First-principles data

crystal	symmetry	case	theory	result
Ir3Pt2Tl2KTe10	C2/m	temperature: 300	Boltzmann equation in the hybrid HSE06	mean width of the phonons, as a share of their frequency, in HSE06 at 300 K 5.0 %; share of the lattice thermal conductivity that is tunnelling between modes in HSE06 at 300 K 30 %
V3AlO6F2	Pmma	temperature: 300	Boltzmann equation in the hybrid HSE06	mean width of the phonons, as a share of their frequency, in HSE06 at 300 K 1.1 %; share of the lattice thermal conductivity that is tunnelling between modes at 300 K by the Boltzmann equation in HSE06 2.82 %
Cr2PdF8	P-1	temperature: 300	Boltzmann equation in the hybrid HSE06	mean width of the phonons, as a share of their frequency, in HSE06 at 300 K 1.9 %; share of the lattice thermal conductivity that is tunnelling between modes at 300 K by the Boltzmann equation in HSE06 5.65 %
Mo3Y2O12	C2/c	temperature: 300	Boltzmann equation in the hybrid HSE06	mean width of the phonons, as a share of their frequency, in HSE06 at 300 K 3.2 %; share of the lattice thermal conductivity that is tunnelling between modes at 300 K by the Boltzmann equation in HSE06 27.56 %
MoCuBa2O6	Cmc2_1	temperature: 300	Boltzmann equation in the hybrid HSE06	mean width of the phonons, as a share of their frequency, in HSE06 at 300 K 4.0 %; share of the lattice thermal conductivity that is tunnelling between modes at 300 K by the Boltzmann equation in HSE06 25.03 %
NiBaO3	R-3m	-	Boltzmann equation in the hybrid HSE06	mean width of the phonons, as a share of their frequency, in HSE06 at 300 K 8.3 %
Sr3Cr2O5	Immm	temperature: 300	Boltzmann equation in the hybrid HSE06	mean width of the phonons, as a share of their frequency, in HSE06 at 300 K 1.9 %; share of the lattice thermal conductivity that is tunnelling between modes at 300 K by the Boltzmann equation in HSE06 4.84 %
Mn4RbO8	Cm	temperature: 300	Boltzmann equation in the hybrid HSE06	mean width of the phonons, as a share of their frequency, in HSE06 at 300 K 2.5 %; share of the lattice thermal conductivity that is tunnelling between modes at 300 K by the Boltzmann equation in HSE06 2.85 %